Computed values

With PBEsol, we obtain for interstitial F at the θ-CuAl2 (101)[010] symmetric tilt grain boundary (1.08 solute atoms per nm²) (remark: not checked against measurements; a lower structure of the clean boundary exists) an E_seg (best site, relative to the matching site in bulk CuAl2, negative if bound) of -0.48 eV.
With r2SCAN+rVV10, we obtain for an intralayer Ti interstitial in free-standing monolayer InSe (remark: such values missed their lab check) an E(+1/+2) - E_VBM of 0.04 eV, an E_CBM - E(+1/+2) of 2.03 eV and a Fermi-level position of the +2/+1 charge-state transition, with the vacuum level as zero of -6.22 eV.
With RPBE//rev-vdW-DF2, we obtain for the reaction MoCp(CO)* → Mo(Cp)* + CO* on Mo(321) (remark: the barrier may be far too high, as the path may not begin at the reactant's lowest pose) a reaction barrier measured from the adsorbed reactant of 1.31 eV.
Calculations on the reaction Hf(NMe2)4 → Hf(NMe2)3* + NMe2* (Hf(NMe2)4 = tetrakis(dimethylamido)hafnium) at a full inhibitor layer of butylphosphonic acid (bound by BuPO3H2 + OH* → PC4H10O3* + H2O; 5.6 per nm²), less one molecule per cell, on Cu2O(100) with 5.6 bridging OH/nm² (model of native copper oxide) (1.43 nm² cell, gas at 10 Pa) with transition-state theory on r2SCAN+rVV10 (remark: not checked against measurements; from a constrained structure, not a true saddle; the final products' energy is unknown; the reference layer relaxed to a lower form; with estimated vibrations) yield a log10(net TOF / s⁻¹) at 150 °C, without competing reactions of -84.7, a log10(net TOF / s⁻¹) at 250 °C, without competing reactions of -69.5 and a log10(net TOF / s⁻¹) at 350 °C, without competing reactions of -59.2.
With RPBE on rescaled PBEsol geometries, we obtain for the (110) surface of CoSi2 (cobalt disilicide) (fluorite structure, unreconstructed, terrace ending in a whole Si-Co-Si layer, vicinal to (111), lowest-energy edge termination in PBEsol at midway chemical potentials, whose least coordinated atom is Co with 6 neighbours, stoichiometric) (remark: not checked against measurements) a γ_surf of 1.55 J/m2.
Calculations on adsorption structure of CO on dehydrated a-SiO2 bearing 1.4 free OH nm⁻² and strained, surface-exposed silicon atoms (coverage 0.69 per nm², intact) with r2SCAN+rVV10 (remark: one small patch, and a learned potential made the glass; the surface is metastable, as it has a lower form; at best metastable, as a reacted form is lower in r2SCAN+rVV10) yield an energy cost of deforming the surface to its adsorbed geometry of 0.02 eV, an adsorbate distortion energy of 0.00 eV, an interaction energy of the deformed adsorbate and surface of -0.28 eV, a non-local van der Waals contribution to the adsorption energy of -0.12 eV, a change in zero-point energy upon adsorption of 0.03 eV and a highest harmonic vibrational frequency of the adsorbate of 2207 cm^-1.
With HSE06 on r2SCAN geometries, we obtain for an O atom (neighbours Ga at 1.83 Å (which has 4 O), Ga at 1.89 Å (4 O), Ga at 1.92 Å (4 O); 2.22 Å from the defect) at an O vacancy (charge +2; the missing O was bonded to 3 Ga; nearest metals Ga at 2.0 Å, Ga at 2.1 Å, Ga at 2.2 Å, Ga at 2.9 Å and Ga at 3.5 Å) in non-crystalline In–Ga–Zn oxide with [In]:[Ga]:[Zn] = 1:4:1 (remark: such values missed their lab check; a learned potential made the glass; includes a lasting rearrangement of the glass) an electric quadrupole coupling constant C_Q of the O-17 nucleus of 6.84 MHz and a ηQ of 0.21.
With transition-state theory on rev-vdW-DF2//r2SCAN+rVV10, we obtain for Mo(CO)6 adsorbed on a full inhibitor layer of pivalic acid (bound by tBuCOOH + NH2* → C5H9O2* + NH3; 3.4 per nm²), less one molecule per cell, on amorphous Si3N4 with 4.3 NH2 and 4.3 NH per nm² (1.16 nm² cell) (remark: not checked against measurements; one patch of a glass that a learned potential made; the slab has a lower form; with estimated vibrations) an Arrhenius activation energy Ea,des for desorption of the intact molecule, T = 250 °C of 0.40 eV, a log10 of the rate coefficient for molecular desorption in s⁻¹ at 150 °C of 11.6 and a log10 of the rate coefficient for molecular desorption in s⁻¹ at 250 °C of 12.6.
With ωB97X-D3(BJ), we obtain for gaseous Rh(CO)2(NO)⁻ (doublet, anion of: dicarbonyl(nitrosyl)rhodium) a zero-point energy of 0.598 eV, a harmonic wavenumber of the lowest-frequency vibration of 38 cm^-1 and a highest ν_harm of 2044 cm^-1.
With r2SCAN, we obtain for antipolar orthorhombic (Pbca) HfO2 with Ba on 3.12% of the cation sites and compensating vacancies on 1.56% of the O sites (clamped to the polar phase's (001) plane at +2% biaxial strain, in its own lowest orientation, one quasi-random Hf31BaO63 cell) (remark: not checked against measurements) an energy relative to the polar orthorhombic Pca2_1 film of -28.2 meV per formula unit.
Calculations on Si dangling bond back-bonded to two Si and one O near the Al2O3/Si(001) interface (0.6 Å into the Si from interface 2, the lower (001) face of Si against Al2O3, total charge 0, reaction: Si• + H2O → Si-OH + H) with r2SCAN+rVV10 (remark: one path at one site in one model; a route with other bond changes is lower; the released atom ends up bonded, not free; not checked against measurements) yield a ΔE‡ (forward) of 1.56 eV.
Calculations on a free pair of neutral cadmium and bismuth atoms (lowest electronic state found) with scalar-relativistic r2SCAN yield a highest occupied one-electron energy level at an internuclear separation of 0.4 Å of -3.94 eV, a highest occupied one-electron energy level at an internuclear separation of 0.45 Å of -2.93 eV, a highest occupied one-electron energy level at an internuclear separation of 0.5 Å of -3.14 eV, a highest occupied one-electron energy level at an internuclear separation of 0.6 Å of -2.67 eV, a highest occupied one-electron energy level at an internuclear separation of 0.7 Å of -2.42 eV and a highest occupied one-electron energy level at an internuclear separation of 0.8 Å of -1.62 eV.
With B3LYP-D4/C-PCM, we obtain for the second intermediate in the aqueous cleavage of the Si-Si bond of SiH2(OH)-SiH2OH (a cluster model of silicon) by HF (3 further explicit waters, etchant at 1 mol/L, associative path; at this point: with the bond broken and a new group on the center) a length of the Si–Si bond to the leaving group of 4.225 Å, a length of the new Si-F bond of 1.629 Å and a ∠(new ligand–central atom–leaving group) of 97 °.
Calculations on the gas-phase ligand exchange HfCl4 + SiH2Cl2 → HfHCl3 + SiHCl3 with CCSD(T)//ωB97X-D3(BJ) (remark: not checked against measurements; a lower saddle may exist; its basis overbinds saddles with such heavy atoms, so the barrier is probably too low) yield an enthalpy of the singlet transition state for step 2 of 2 relative to the separated reactants at 298 K of 111.9 kJ/mol.
With HSE06 band edges on the r2SCAN+rVV10 line-up, we obtain for a shorted capacitor of tetragonal (P4mm) BaTiO3 (001) between LaO-ended LaNiO3(001) electrodes (17 cation planes thick, ending in TiO2, cubic perovskite LaNiO3 strained to fit the film, abrupt single-domain model) (remark: this method missed its lab check; carriers spilled into the film in r2SCAN+rVV10, so barriers and fields reflect a pinned band edge, not the interface) an n-type SBH (polarization away from the interface) of 0.78 eV, an electron Schottky barrier height with polarization pointing toward the interface of 0.08 eV, a p-type SBH (polarization away from the interface) of 2.52 eV and a Φp (P pointing toward the interface) of 3.23 eV.
Calculations on tetrakis(dimethylamido)titanium adsorbed on a full inhibitor layer of (dimethylamino)trimethylsilane (bound by SiMe3(NMe2) → SiC5H14N* + ½ H2; 1.9 per nm²), less one molecule per cell, on bare Ru(0001) (1.57 nm² cell) with transition-state theory on r2SCAN+rVV10 (remark: not checked against measurements; with estimated vibrations) yield an Arrhenius activation energy Ea,des for desorption of the intact molecule, T = 250 °C of 2.08 eV, a log10 of the desorption prefactor of the molecularly adsorbed species in s⁻¹ at 250 °C of 23.8, a log10 of the rate coefficient for molecular desorption in s⁻¹ at 150 °C of -1.0, a log10 of the rate coefficient for molecular desorption in s⁻¹ at 250 °C of 3.8 and a log10 of the rate coefficient for molecular desorption in s⁻¹ at 350 °C of 7.0.
With r2SCAN, we obtain for a Zn atom (bonded to 4 O; 3.04 Å from the defect) at an O vacancy (charge +2; the missing O was bonded to 4 In; nearest metals In at 2.1 Å, In at 2.3 Å, In at 2.6 Å, In at 2.7 Å and Zn at 3.0 Å) in amorphous In-Zn oxide (In:Zn = 1:1) (remark: such values missed their lab check; a learned potential made the glass; includes a lasting rearrangement of the glass) an electric quadrupole interaction constant C_Q(⁶⁷Zn) of 14.0 MHz and a ηQ of 0.53.
With transition-state theory on r2SCAN+rVV10, we obtain for (diisopropylamino)silane adsorbed on bare W(110) (1.13 nm² cell) an Arrhenius activation energy Ea,des for desorption of the intact molecule, T = 250 °C of 3.68 eV, a log10 of the desorption prefactor of the molecularly adsorbed species in s⁻¹ at 250 °C of 19.0, a log10 of the rate coefficient for molecular desorption in s⁻¹ at 150 °C of -24.8, a log10 of the rate coefficient for molecular desorption in s⁻¹ at 250 °C of -16.4, a log10 of the rate coefficient for molecular desorption in s⁻¹ at 350 °C of -10.8 and a log10 of the rate coefficient for molecular desorption in s⁻¹ at 450 °C of -6.7.
Calculations on an O atom (bonded to 1 In and 2 Ga; 3.30 Å from the defect) at interstitial H (charge -1; as a hydroxyl; nearest metals Ga at 2.3 Å, Ga at 2.6 Å, Ga at 2.7 Å, In at 2.8 Å and Ga at 3.1 Å) in amorphous indium gallium oxide with an atomic In:Ga ratio of 1:2 with r2SCAN (remark: not checked against measurements; a learned potential made the glass; metals trap two of the electrons, and in HSE06 such forms are almost never as stable as charge +1; includes a lasting rearrangement of the glass; without the cell's charged background, about 0.2 eV higher per unit of positive charge; with the core hole its sign may differ) yield an initial-state chemical shift of the O 1s binding energy from its mean in the defect-free film of 0.44 eV and a change in the atom's initial-state O 1s binding energy on introducing the defect of 0.53 eV.
Calculations on gaseous WHF3 with PBE0-D3(BJ) yield an EBS − ET (broken-symmetry singlet vs triplet) of 37.5 kJ/mol.
Calculations on an O atom (bonded to 2 In and 1 Ga; 2.95 Å from the defect) at an O vacancy holding one H (charge +1; as H on metal; the missing O was bonded to 1 In, 1 Ga and 2 Zn; nearest metals Ga at 1.8 Å, Zn at 2.0 Å, Zn at 2.4 Å, In at 2.6 Å and Zn at 3.5 Å) in non-crystalline In–Ga–Zn oxide with [In]:[Ga]:[Zn] = 2:1:3 with LAK on r2SCAN geometries (remark: such values missed their lab check; a learned potential made the glass; the sign means little, as η is near 1) yield an electric quadrupole coupling constant C_Q of the O-17 nucleus of -3.97 MHz.
Calculations on W at the Σ9 (221)[1-10] symmetric tilt grain boundary in fcc Rh (one solute atom per 0.87 nm²) with r2SCAN (remark: not checked against measurements; the host has moments that may be an artifact) yield a surface segregation energy from a substitutional site in bulk Rh, solute at its most stable site on either fracture surface (negative if bound) of -0.37 eV.
With r2SCAN, we obtain for the 16 O atoms (those within 4 Å of the defect) at an O vacancy holding two H (charge 0; as two H on metals; the missing O was bonded to 2 In and 2 Ga; nearest metals Ga at 2.1 Å, In at 2.1 Å, Ga at 2.2 Å, In at 2.5 Å and Ga at 3.3 Å) in amorphous indium gallium oxide with an atomic In:Ga ratio of 3:1 (remark: not checked against measurements; a learned potential made the glass) an average defect-induced change in the initial-state O 1s binding energy of the same atoms of 0.04 eV.
Calculations on an O atom (in CO; bonded to C) of reacted Mo(CO)6 (split into C5MoO5 (on Si) and CO (on Si)) on bare Si(100), with buckled dimers (p(2×2)) (coverage 0.85 per nm²) with PBEsol ΔSCF on r2SCAN+rVV10 geometries (remark: its lab check passed, but had no case like this; other products may be lower; less sure, as electrons probably drifted into a level that the hole pulls down) yield an O 1s core ionization energy (relative to the vacuum level of the surface with no adsorbate, calibrated using one experimental peak) of 538.32 eV.
With r2SCAN+rVV10, we obtain for one Zr atom on defect-free freestanding single-layer 1T-PtSe2 (where it lands) (remark: this method missed its lab check) a magnitude of z relative to the sheet midplane of 2.85 Å.
Calculations on a single Ta adatom on the Si/Ta-terminated surface of the CuAl2-type Ta2Si(101) slab (ideal cut, lowest-energy termination) with r2SCAN (remark: not checked against measurements; its lowest form is Ta on Si's site plus Si adatom; this ideal face wouldn't be stable in equilibrium) yield a Vineyard pre-exponential factor of the jump rate along [-1-11] of 57 THz and a ν_imag at the saddle point (magnitude), along [-1-11] of 1.2 THz.
With r2SCAN ΔSCF, we obtain for a metal with a share of the trapped electrons at interstitial H (charge -1; with two electrons trapped on metals) in non-crystalline In–Ga–Zn oxide with [In]:[Ga]:[Zn] = 2:2:1 (remark: not checked against measurements; a learned potential made the glass; without the cell's charged background, about 0.2 eV higher per unit of positive charge; some sites may ionize in a larger cell; some sites aren't minima in HSE06; some sites include a lasting rearrangement of the glass; most sites are probably less stable than at charge +1) a mean Ga 2p core-level binding-energy shift over 10 Ga sites (relative to the Ga mean in the defect-free film) of -0.57 eV, a Ga 2p binding energy minus its mean value in the defect-free film (minimum over 10 Ga sites) of -0.79 eV, an Eb(Ga 2p, highest of 10 Ga sites) − Eb(Ga 2p, defect-free film mean) of -0.41 eV, a mean In 3d core-level binding-energy shift over 39 In sites (relative to the In mean in the defect-free film) of -0.39 eV, an In 3d binding energy minus its mean value in the defect-free film (minimum over 39 In sites) of -0.88 eV and an Eb(In 3d, highest of 39 In sites) − Eb(In 3d, defect-free film mean) of 0.04 eV.
Calculations on an ordered alloy with Zn on 1 of 8 Ga sites in GaAs (space group F-43m) (neutral Ga7ZnAs8 cell of symmetry F-43m, in shear on (111) along [11-2], other stresses relaxed) with r2SCAN yield a d(Zn–As) of the most stretched bond at shear strain γ = 38.5% of 2.569 Å, a d(Zn–As) of the most stretched bond at shear strain γ = 42% of 2.596 Å and a d(Zn–As) of the most stretched bond at shear strain γ = 45.5% of 2.636 Å.
Calculations on an In atom (bonded to 6 O; 3.53 Å from the defect) at an O vacancy holding one H (charge -1; as H on metal; the missing O was bonded to 3 In and 1 Ga; nearest metals In at 1.6 Å, In at 1.8 Å, In at 2.2 Å, Zn at 3.5 Å and Ga at 3.6 Å) in InGaZnO4 in the amorphous phase with HSE06 on r2SCAN geometries (remark: such values missed their lab check, which had only other elements; a learned potential made the glass; metals trap two of the electrons, and in HSE06 such forms are almost never as stable as charge +1) yield a ¹¹⁵In quadrupole coupling C_Q (eQV_zz/h) of 283 MHz.
Calculations on indium-site iridium (Ir_In) in bixbyite diindium trioxide (in its lowest form at each charge) with DD-r2SCAN (remark: the supercell may bias an open shell's anisotropy; not checked against measurements) yield a lowest diagonal component of the elastic dipole tensor in its principal axes, for charge state +2 and a Fermi level at the valence band edge (positive if it swells the crystal) of -5.9 eV, a second-largest principal value of the elastic dipole tensor Pij at q = +2 with the Fermi level at the valence band edge (positive sign for expansion) of -3.6 eV and a highest principal component of the elastic dipole tensor, P_max (charge state +2, Fermi level at the valence band maximum, positive for expansion of the host) of -1.7 eV.
Calculations on off-center C on the Si site in Rh2Si (space group Pnma) with r2SCAN (remark: not checked against measurements) yield a formation energy relative to the most stable C site in the extreme Rh-rich limit, where a native defect has zero formation energy of 0.00 eV, a formation energy relative to the most stable C site in the extreme Si-rich limit, where a native defect has zero formation energy of 1.21 eV and a ΔEf relative to the most stable C site (midpoint chemical potentials) of 0.00 eV.
Calculations on one palladium atom on free-standing monolayer 1H-MoS2 with a vacancy of one molybdenum and all its six sulfur neighbours (where it lands) with r2SCAN+rVV10 yield a QB(Pd) of -0.54 e, a Hirshfeld-partitioned spin magnetization on Pd of 0.00 μ_B, a total magnetization of 0 μ_B and a nearest-neighbor Pd–Mo distance of 2.90 Å.